hexagonal TiWCS (space group P-6m2), neutral S vacancy (VS) (next to 6 W), 32-atom cell / PBEsol / density of states within about 0.4 eV of the Fermi level 0.391 states/eV per atom
hexagonal molybdenum mononitride (MoN) (space group P6_3/mmc) / rSCAN / density of states within about 0.4 eV of the Fermi level 0.383 states/eV per atom
monoclinic CaIn2Si2 (space group P2), As substitutional on Si (AsSi) (5-fold site), 1 in 12 / r²SCAN / density of states within about 0.4 eV of the Fermi level 0.160 states/eV per atom
MgPd6Au (space group P4/mmm), Ag substituting for Pd (next to 4 Au and 8 Pd), 1 in 24 / LDA / density of states within about 0.4 eV of the Fermi level 0.846 states/eV per atom
rhombohedral CdNiO2 (space group R-3m), neutral Cd-on-Ni antisite (CdNi), 28-atom cell / PBEsol (remark: doubtful) / density of states within about 0.4 eV of the Fermi level 0.151 states/eV per atom / spin polarisation near the Fermi level -7.44 %
tetragonal IrPd (space group P4/mmm) / revTPSS / density of states within about 0.4 eV of the Fermi level 1.354 states/eV per atom / Drude plasma energy (mean over directions) 7.463 eV / Drude plasma energy (in the basal plane) 7.528 eV / Drude plasma energy (along c) 7.331 eV / resistivity times mean free path, ρλ (mean over directions) 5.004 10⁻¹⁶ Ω m² / resistivity times mean free path, ρλ (in the basal plane) 5.080 10⁻¹⁶ Ω m²
delta-Pd2Al3 (space group P-3m1), neutral Al-on-Pd antisite, 30-atom cell / r²SCAN / density of states within about 0.4 eV of the Fermi level 0.201 states/eV per atom
hexagonal TaSiC2 (space group P6_3mc) / r²SCAN / density of states within about 0.4 eV of the Fermi level 0.321 states/eV per atom
PtPd2NiSi4 (space group Pm) / PW91 / density of states within about 0.4 eV of the Fermi level 0.265 states/eV per atom
Th3Rh3AlGa2 (space group Amm2) / PBEsol / density of states within about 0.4 eV of the Fermi level 0.640 states/eV per atom / energy of mixing from ThRhAl and ThRhGa in the P-62m structure -3.264 meV/atom
HfTi3Si4 (space group Pm), neutral Si interstitial, 32-atom cell / PBEsol / density of states within about 0.4 eV of the Fermi level 0.433 states/eV per atom
cubic CrFeCoSi (space group F-43m), neutral Cr vacancy (VCr), 32-atom cell / PBE (remark: doubtful) / density of states within about 0.4 eV of the Fermi level 0.791 states/eV per atom / spin polarisation near the Fermi level 5.55 % / net spin moment of the cell 22.5 μB / largest spin moment on one atom 2.563 μB
orthorhombic ordered In1.5Al0.5NP (space group Cmm2), Hg substitutional on In (HgIn) (site 2 of 2), 8.33% Hg / PBEsol / density of states within about 0.4 eV of the Fermi level 0.142 states/eV per atom
Zr2N (space group P42/mnm) / LAK / density of states within about 0.4 eV of the Fermi level 0.423 states/eV per atom
hexagonal TaNb2N3 (space group P-6m2), neutral Ta vacancy (VTa), 24-atom cell / PBEsol / density of states within about 0.4 eV of the Fermi level 0.280 states/eV per atom
C14 HfOs2, Zr substitutional on Hf (ZrHf), 1 in 12 / r²SCAN / density of states within about 0.4 eV of the Fermi level 0.826 states/eV per atom
monoclinic Cr5Te8, neutral Cr self-interstitial (Cr_i), 26-atom cell / LDA / density of states within about 0.4 eV of the Fermi level 0.488 states/eV per atom / spin polarisation near the Fermi level 39.71 % / net spin moment of the cell 33.32 μB / largest spin moment on one atom 3.036 μB
Si3CGe2 (space group Cm) / GFN1-xTB (tight binding) / density of states within about 0.4 eV of the Fermi level 0.080 states/eV per atom
trigonal Hf2TiC3 (space group P-3m1), Mo substitutional on Ti (MoTi), 1 in 4 / r²SCAN / density of states within about 0.4 eV of the Fermi level 0.211 states/eV per atom
D023 hafnium trialuminide (space group I4/mmm) / PBEsol / density of states within about 0.4 eV of the Fermi level 0.282 states/eV per atom
schreibersite (triiron phosphide), S substitutional on P (SP), 12.5% S / PW91 / density of states within about 0.4 eV of the Fermi level 0.842 states/eV per atom / spin polarisation near the Fermi level -41.46 % / net spin moment of the cell 48.4 μB / largest spin moment on one atom 2.358 μB
monoclinic ZrPtS2Te2 (space group Pm) / rev-vdW-DF2 / density of states within about 0.4 eV of the Fermi level 0.247 states/eV per atom
hexagonal WSiC2 (space group P6_3mc), Al substitutional on Si (AlSi), 1 in 8 / PBEsol / density of states within about 0.4 eV of the Fermi level 0.391 states/eV per atom
hexagonal TaHfC2 (space group P-6m2), neutral C vacancy (VC) (next to 3 Hf and 2 Ta), 32-atom cell / PBE / density of states within about 0.4 eV of the Fermi level 0.327 states/eV per atom